Ba4InTaO8 [Cmmm] | hybrid DFT (HSE06) | calculated band gap 4.88 eV
Ra2Cu3O5 [Cmmm] | r²SCAN+U | shear modulus 46 GPa | Young's modulus 119 GPa
SnGeO3 [R-3] | AMSET without the carriers' screening of phonons (r²SCAN's bands fitted to HSE06's, with spin-orbit coupling) | share of polar phonons in the pure crystal's scattering of electrons at 900 K 83 % | ratio of the best axis's peak power factor with electrons at 900 K by AMSET to the worst axis's at that doping 5.3 | peak power factor with electrons at 900 K by AMSET along the best axis 11.1 μW/(cm K²) | conductivity with 10¹⁹ electrons per cm³ at 900 K by AMSET 5 S/cm | mobility with 10¹⁹ electrons per cm³ at 900 K by AMSET 3 cm²/(V s)
TmPd2Si [Pnma] | DFT (r2SCAN) | energy of formation -1.03 eV/atom
NaInCl3 [R3] | strained cells' levels (r²SCAN, without spin-orbit coupling) | electrons' deformation potential 1.1 eV
ZrTa3C4 [I4/mmm] | r²SCAN, from the Fermi surface | mean plasma frequency 6.96 eV
ScInTe3 [R3m] | G0W0 with spin-orbit coupling | calculated band gap 1.28 eV
AgCdAlTe3 [I-42d] | hybrid DFT (HSE06) | calculated band gap 1.78 eV
Mn2FeTaO6 [R3] | r²SCAN+U | shear modulus 76 GPa | Young's modulus 200 GPa
Y2In (11-20) [P6_3/mmc] | r²SCAN+rVV10 | work function 3.44 eV
Lu3ScO6 [R-3] | r²SCAN, harmonic | lowest optical phonon at Γ (negative if imaginary) by r2SCAN 86 cm⁻¹ | highest phonon at Γ without the LO shift by r2SCAN 659 cm⁻¹ | lowest phonon among the waves that double the cell (negative if imaginary) by r2SCAN 64 cm⁻¹ | most imaginary phonon (negative, or 0 if there is none) by r2SCAN 0 cm⁻¹ | top of the phonon spectrum by r2SCAN 671 cm⁻¹ | mean phonon frequency by r2SCAN 329 cm⁻¹
MnIn2F6 [P-1] | r²SCANh | calculated least direct gap 3.42 eV | density 5.34 g/cm³ | energy above competing phases 7 meV/atom